Computed values

At the optB88-vdW//r²SCAN+rVV10 level, (dimethylamino)trimethylsilane adsorbed on hydroxylated rutile SnO2(110), with 4.7 terminal OH and 4.7 bridging OH per nm² (slab cell with a surface area of 1.29 nm²) (remark: not checked against measurements; a lower, reacted state exists; sensitive to the slab's thickness) shows a molecular adsorption energy (negative if bound) of -0.92 eV.
According to PBE0-D3(BJ)//ωB97X-D3(BJ), NH2⁻ formation via B atom loss upon electron attachment to gas-phase B(NH2) (remark: not checked against measurements) has a thermochemical threshold energy at 0 K of 5.00 eV.
According to harmonic transition-state theory on rev-vdW-DF2, SiHN(CH3)2(a) → N(CH3)2(a) + SiH(a) on the molybdenum (321) surface (remark: this method missed its lab check on barriers; further bonds break past the saddle) has a log10 of the forward rate constant in s⁻¹ (200 °C) of 10.5, a log10 of the forward rate constant in s⁻¹ (300 °C) of 11.0, a log10 of the forward rate constant in s⁻¹ (400 °C) of 11.3 and a log10 of the backward rate constant in s⁻¹ (300 °C, per site at unit coverages) of 3.6.
At the DD-PBE0 on HSE06 geometries level, a B monovacancy (VB) in zinc-blende BN (charge -1, spin 1, about Cs symmetry, nucleus: B with 4 N at 1.51 to 1.60 Å, 3.04 Å from the atom with the most spin, mean of 2 alike) shows an isotropic ¹¹B hyperfine coupling a of -4.56 MHz, an axial ¹¹B hyperfine coupling b (A∥ = a + 2b) of 1.06 MHz, a quadrupole coupling eQVzz/h of ¹¹B of -0.73 MHz and a net spin on the atom (in its Voronoi cell) of -0.001 electrons.
According to r²SCAN-D4//ωB97X-D3(BJ), the gas-phase reaction CH3CH2SH + SiH(NH2)3 → H2 + Si(NH2)3(SCH2CH3) (second reactant: a molecular model of a hydride on nitride; surface modeled: silicon nitride) (remark: not checked against measurements) has an activation enthalpy at 298 K (from separated reactants, singlet path) of 126.5 kJ/mol.
At the transition-state theory on ωB97M-V//r²SCAN+rVV10 level, the reaction [C4H9N]H* + Hf(NMe2)4 → [C4H9N]Hf(NMe2)3* + HNMe2 (Hf(NMe2)4 = tetrakis(dimethylamido)hafnium) at a full inhibitor layer of butylamine (bound by BuNH2 + OH* → C4H10N* + H2O; 4.2 per nm²) on amorphous HfO2 with 6.7 OH per nm² (1.19 nm² cell, gas at 10 Pa) (remark: not checked against measurements; one patch of a glass that a learned potential made; with estimated vibrations) shows a log10 of the net rate per site in s⁻¹, ignoring competing reactions (150 °C) of -26.1, a log10 of the net rate per site in s⁻¹, ignoring competing reactions (250 °C) of -22.6 and a log10 of the net rate per site in s⁻¹, ignoring competing reactions (350 °C) of -20.2.
According to ωB97M-V//ωB97X-D3(BJ), electron-impact polar dissociation of PtCl gas to Cl⁻ + Pt⁺ (remark: not checked against measurements) has a thermochemical threshold energy at 0 K of 8.48 eV.
At the harmonic transition-state theory on RPBE//rev-vdW-DF2 level, the reaction of adsorbed SiCl with adsorbed H to form adsorbed HCl and adsorbed Si on Ni-terminated δ-Ni2Si(100) (unit cell with b < a < c) (remark: the surface itself rearranges) shows a log10 of the backward rate constant in s⁻¹ (300 °C, per site at unit coverages) of 7.3.
According to DFT-HSE06, tetragonal (P42/nmc) ZrO2 doped with Ge on 3.12% of the cation sites, plus uncompensated vacancies on 3.12% of the O sites (zero pressure, one Zr31GeO62 SQS) (remark: not checked against measurements) has a shortest edge of the pseudocubic cell of 5.075 Å, a middle edge of the pseudocubic cell of 5.076 Å and a longest edge of the pseudocubic cell of 5.195 Å.
According to r²SCAN+rVV10, 3-hexyne adsorbed on hydroxylated m-ZrO2(-111) with 4.5 bridging OH/nm² (slab cell with a surface area of 1.33 nm²) has a shortest distance from the molecule's H to the surface's Zr of 2.79 Å and a net Bader charge of the adsorbed molecule of 0.01 e.
According to RPBE, the Σ5 (001) twist grain boundary in rock-salt TaC (remark: not checked against measurements) has a grain boundary energy of 2.096 J/m².
At the ωB97M-V/C-PCM//B3LYP-D4 level, the breaking of the In-O bond in a cluster model of In2O3, In(OH)2(H2O)-OIn(OH)2(H2O), on reaction with H3PO4 in the aqueous phase (3 added explicit waters, c(etchant) = 1 mol/L, via initial addition of the new group to the metal) (remark: this method missed its lab check; in ωB97M-V/SMD it lies below a neighboring minimum, so is no barrier from that side; includes the metal's uptake of water; the metal may hold too few waters; forms with a further bridge, which can be much lower, were left out) shows a Gibbs energy of the second transition state relative to the separated reactants (H transfer, 25 °C) of -87.6 kJ/mol.
At the HISS level, fluorine substituting for oxygen in amorphous indium gallium zinc oxide (In:Ga:Zn = 4:1:1) (where the host O had bonds of 2.02 Å to Zn and 2.16, 2.16 and 2.39 Å to In, Fermi level at the bottom of the conduction band, with respect to 1/2 F2 and 1/2 O2) (remark: a learned potential made the glass; not checked against measurements; one site in one model) shows a formation energy (charge +1) of -1.02 eV and a formation energy (charge -1) of -0.03 eV.
According to r²SCAN+rVV10, wurtzite GaN containing 33.3 at.% yttrium relative to total cations ((0001) layer biaxially strained by +3%, one Ga32Y16N48 quasirandom cell, no configurational averaging) (remark: not checked against measurements) has an electromechanical coupling kt² of 14.3 %.
At the RPBE on rescaled r²SCAN geometries level, a freestanding [110]-oriented nanowire, 1.26 nm in diameter, of WSi2 in I4/mmm (W14Si28 per period, 42 atoms in total) (remark: functionals differ widely on its moments; its moments gain little, and may vanish with more k-points) shows a density of states at the Fermi level of 0.525 states/(eV atom).
At the LAK on r²SCAN geometries level, an O atom (bonded to 1 In, 1 Ga and 1 Zn; 2.62 Å from the defect) at interstitial H (charge +1; as a hydroxyl; nearest metals In at 2.5 Å, Zn at 2.5 Å, Zn at 2.5 Å, Ga at 2.9 Å and In at 3.2 Å) in a-InGaZnO (In:Ga:Zn = 1:1:2) (remark: such values missed their lab check; a learned potential made the glass) shows a quadrupole coupling C_Q of ¹⁷O of 5.42 MHz.